Computed values

| crystal | system | method | remark | TS energy vs. gas-phase reactant [eV] |
|---|---|---|---|---|
| SiH4* → SiH3* + H* on Mo(110) precovered with 2.9 (CH3)3CN/nm² | periodic surface cell of 1.75 square nanometres | optB88-vdW//rev-vdW-DF2 | the same calculation in rev-vdW-DF2 missed its lab check on clean surfaces' barriers | -1.91 |